Crystal; Symmetry; Theory; Volume per atom [A^3/atom]
monoclinic Lu2TaNbSe8; #5; PET-OMAD-S (machine-learned potential); 23.2